Computed values

We ran r²SCAN with HSE06 band edges on the Ag interstitial (Ag_i) in anatase (TiO2) (remark: a lower state may be missing; such peaks were too low in GaN) and found that its luminescence band maximum for radiative capture of an electron by the defect with charge +3 is 0.93 eV.
We ran r²SCAN with HSE06 band edges on interstitial Zn in Dy2O3 (space group Ia-3) (remark: a lower state may be missing; such peaks were too low in GaN) and found that its PL peak position for radiative hole capture by the 0 charge state is 2.65 eV.
When the Cu interstitial (Cu_i) in ordered PbZr0.5Ti0.5O3 (space group R3m) is calculated with r²SCAN with HSE06 band edges (remark: a lower state may be missing; such peaks were too low in GaN), the luminescence band maximum for radiative capture of an electron by the defect with charge +2 is 0.95 eV.
We ran r²SCAN+rVV10 with HSE06 band edges on the Ni interstitial (Ni_i) in GeAsSe (space group Pnna) (remark: a lower state may be missing; such peaks were too low in GaN) and found that its luminescence band maximum for radiative capture of an electron by the defect with charge +1 is 1.09 eV.